First-principles data

When Al substituting for Zn in MgPd9Zn2 (space group P4/mmm) (1 in 8) is calculated with DFT (PBEsol), the substitutional energy is -1.25 eV.
We ran r2SCAN meta-GGA on the (101) surface of NiAuIn4 (space group P4/mmm) (14.6 Å film) and found that its surface energy γ is 0.82 J/m2.
When AlGaTe5 (space group I-4) is calculated with r2SCAN meta-GGA, the atomic volume is 33.0 A^3/atom.
When a (100)-oriented surface of tetragonal SbSr2 (space group I4/mmm, No. 139) (thickness t = 12.4 Å) is calculated with r2SCAN meta-GGA, the avg. NN distance r_NN is 3.376 Å, the height difference between the highest and lowest nuclei in the film is 11.08 Å and the smallest interatomic separation is 3.180 Å.
When a (110)-oriented surface of tetragonal Ir8Ru (space group I4/mmm, No. 139) (thickness t = 17.2 Å) is calculated with HISS (remark: doubtful: it includes the strain energy of another functional's geometry), the surface energy γ is 3.65 J/m2.
We ran LAK on the Rh_La^{×} defect in cubic LaMgRh4 (space group F-43m, No. 216) (24-atom supercell, elemental reference states) (remark: doubtful: it includes the strain energy of another functional's geometry) and found that its formation energy is 1.80 eV.
We ran DFT (PBEsol) on a (100)-oriented surface of tetragonal AsNpTe (space group P4/nmm, No. 129) (thickness t = 10.1 Å) and found that its average DOS within approximately ±0.2 eV of the Fermi level is 2.549 states/eV per atom and its spin polarisation near the Fermi level is 94.37 %.
We ran r²SCAN+rVV10 on the S_Se defect in orthorhombic Fe2OSe2Sr (space group Pmmn, No. 59) (sublattice concentration 1/8) (remark: not the ground state) and found that its substitutional energy is -0.47 eV.